## YGaN2 [P-4m2, #115]
GGA-PBEsol results
unit cell dimension a: 3.456 Å
lattice parameter c: 4.834 Å

## GeSi3 [Cm, #8], neutral Si vacancy (V_Si) (site 1 of 9), simulation box of 36 atoms
GGA-PBE results
calculated energy of the lowest unoccupied state relative to the highest occupied state: 0.000 eV